PET-OMAD, anharmonic (SCPH), on a structure that the potential relaxed and DFT didn't run on Al2AsP (space group I-42d), temperature: 300 finished: lowest static frequency in the superlattice at 300 K by SCPH in a learned potential = 56 cm⁻¹, static frequency of the softest mode that doubles the cell at 300 K by SCPH in a learned potential = 75 cm⁻¹, static frequency of the lowest optical mode at Γ, if it's polar, at 300 K by SCPH in a learned potential = 100 cm⁻¹, anharmonicity σ, with zero-point motion, at 300 K by SCPH in a learned potential = 0.19, vibrational free energy at 300 K by SCPH in a learned potential = 11.9 meV per atom, temperature from which it is stable by SCPH in a learned potential = 0.0 K